BaO-ended cubic perovskite-structured BaTiO3(001) covered by Ni(111) was studied in r2SCAN+rVV10 (remark: this method failed a lab check: a work of adhesion's change between two substrates), where its interface separation energy equals 0.770 J/m^2, its work of adhesion Wad (at most 2γ_metal) equals 0.771 J/m^2 and its equilibrium wetting angle θeq equals 133 °.
MoSi2-type OsAl2(110)/cubic GaAs(111)A, fit 2 was studied in r2SCAN+rVV10, where its work of separation per unit area equals 2.10 J/m^2, its minimum interfacial distance equals 2.41 Å and its interfacial dipole energy equals -0.224 eV.
tetragonal Ga2AsP(100) [zincblende (110)]/cubic InSb(110) was studied in r2SCAN+rVV10, where its work of separation per unit area equals 0.711 J/m^2, its minimum interfacial distance equals 2.57 Å and its interfacial dipole energy equals 0.354 eV.
rhombohedral ZnPtF6(01-12)/trigonal MgCl2(0001) was studied in r2SCAN+rVV10, where its work of separation per unit area equals 0.140 J/m^2, its minimum interfacial distance equals 2.73 Å and its interfacial dipole energy equals 0.0309 eV.
Within r2SCAN+rVV10, hexagonal Ba4Ta2O9(10-12)/tetragonal RbN3(101) is found to have a work of separation per unit area of 0.727 J/m^2, a minimum interfacial distance of 2.65 Å and an interfacial dipole energy of -0.481 eV.
Within r2SCAN+rVV10, rhombohedral MoS2(0001)/hexagonal GaN(0001)A is found to have a work of separation per unit area of 0.560 J/m^2, a minimum interfacial distance of 1.61 Å and an interfacial dipole energy of 0.221 eV.
Within r2SCAN+rVV10, face-centered cubic Pt(100)/orthorhombic Sr2Sn(001) (remark: this method failed a lab check: work of separation) is found to have a work of separation per unit area of 3.13 J/m^2.
hexagonal MoS2(0001)/hexagonal BN(0001) was studied in r2SCAN+rVV10, where its work of separation per unit area equals 0.341 J/m^2, its minimum interfacial distance equals 3.38 Å and its interfacial dipole energy equals 0.241 eV.
Within r2SCAN+rVV10, rhombohedral Bi3Se4(0001)/monoclinic YNbO4(010) (remark: this method failed a lab check: work of separation) is found to have a work of separation per unit area of 0.317 J/m^2.
cubic V3Sb(110)/tetragonal TaTe4(100) was studied in r2SCAN+rVV10, where its work of separation per unit area equals 3.00 J/m^2, its minimum interfacial distance equals 2.57 Å and its Φ(V3Sb) − Φ(TaTe4) equals -1.11 eV.
Within r2SCAN+rVV10, TiAl(101) on Hf-ended SrHfO3(010) (orthorhombic perovskite structure) (remark: this method failed a lab check: a work of adhesion's change between two substrates) is found to have an interface separation energy of 1.56 J/m^2, a work of adhesion Wad (at most 2γ_metal) of 1.56 J/m^2 and an equilibrium wetting angle θeq of 104 °.
Within r2SCAN+rVV10, Pm-3m TlBr(110) on P42/mnm SnO2(110) is found to have a work of separation per unit area of 0.829 J/m^2, a minimum interfacial distance of 2.37 Å and an interfacial dipole energy of -1.58 eV.